{"formula": "PtZn7", "sg": "Fm-3m", "case": "neutral C interstitial defect, 32-atom supercell", "xc": "DFT (PBEsol)", "electronic DOS in a window of about ±0.4 eV centered on the Fermi energy [states/eV per atom]": 0.285}
{"formula": "Ti4Co3Pd", "sg": "R-3m", "case": "neutral Co-on-Pd antisite defect, 32 atoms per supercell, pure elements as reference", "xc": "r2SCAN+rVV10", "defect formation enthalpy ΔHf [eV]": -0.16}
{"formula": "WCu4Al3(110) surface", "sg": "P4/mmm", "case": "7.8 Å thick", "xc": "DFT (PBEsol)", "electronic DOS in a window of about ±0.2 eV centered on the Fermi energy [states/eV per atom]": 0.251}
{"formula": "MgZn2Se2Te", "sg": "Cm", "case": "(010) surface, 4.2 Å film", "xc": "DFT-LDA", "remark": "doubtful: it includes the strain energy of another functional's geometry", "surface energy per unit area [J m-2]": 0.41}
{"formula": "Y4PtIn3", "sg": "P4/mmm", "xc": "vdW-DF3-opt2", "remark": "doubtful: it includes the strain energy of another functional's geometry", "E_f [eV/atom]": -0.72}
{"formula": "ZrTi2N3", "sg": "P-3m1", "case": "substitutional O impurity at the N site (site 4 of 4), 1 in every 24 substituted", "xc": "hybrid DFT (HSE06)", "substitution energy E_sub [eV]": -1.46}
{"formula": "SnTe", "sg": "P-3m1", "case": "neutral F interstitial, 36-atom cell", "xc": "DFT (r2SCAN)", "electronic DOS in a window of about ±0.4 eV centered on the Fermi energy [states/eV per atom]": 0.159}
{"formula": "Ge3Sb2SeTe5", "sg": "Cm", "case": "neutral Ge-on-Te antisite defect (site 1 of 5), 33 atoms per supercell, pure elements as reference", "xc": "DFT-LDA", "remark": "doubtful: it includes the strain energy of another functional's geometry", "defect formation enthalpy ΔHf [eV]": 1.00}
{"formula": "NbCo", "sg": "P6_3/mmc", "case": "neutral missing Nb atom (16-fold site), 36-atom supercell, Nb-rich conditions", "xc": "DFT (PBEsol)", "defect formation enthalpy ΔHf [eV]": 2.89}
{"formula": "YScN2(001) surface", "sg": "I4_1/amd", "case": "9.3 Å thick", "xc": "SevenNet-0 (machine-learned potential)", "surface energy per unit area [J m-2]": 1.04}
{"formula": "IrNi2Ge", "sg": "P4/mmm", "case": "neutral missing Ni atom, 32-atom supercell", "xc": "DFT (r2SCAN)", "mean radial shift ⟨Δr⟩ of the defect's first neighbours (negative if inward) [angstrom]": -0.028, "maximum atomic displacement in the host lattice [angstrom]": 0.061}
{"formula": "MoCr4(101) surface", "sg": "I4/m", "case": "10.6 Å thick", "xc": "DFT (r2SCAN)", "electronic DOS in a window of about ±0.2 eV centered on the Fermi energy [states/eV per atom]": 0.896}